Calculations on gaseous NbF4(OtBu) (name: (tert-butoxo)tetrafluoroniobium) with binary-encounter-Bethe (BEB) theory on Hartree-Fock orbitals with an ωB97M-V threshold (remark: not checked against measurements) yield a 12 eV total electron ionisation (EI) cross-section of 0.0488 Å², a 15 eV total electron ionisation (EI) cross-section of 0.531 Å², a 20 eV total electron ionisation (EI) cross-section of 3.02 Å², a 30 eV total electron ionisation (EI) cross-section of 8.74 Å², a 50 eV total electron ionisation (EI) cross-section of 14.6 Å² and a 70 eV total electron ionisation (EI) cross-section of 16.8 Å².

With HSE06, we obtain for O vacancy in the vicinity of the a-SiO$_{2}$/a-Y$_{2}$O$_{3}$ interface (5.6 Å into the amorphous SiO2 from interface 1, at a site bonded to 2 Si) (remark: one site in one model; shallow levels aren't counted; includes a wider rearrangement of the stack) an energetically favored charge state with the Fermi level at the top of the valence band of amorphous Y$_{2}$O$_{3}$ of 2 e and a q at E$_{F}$ = E$_{CBM}$ of amorphous Y$_{2}$O$_{3}$ of 0.00 e.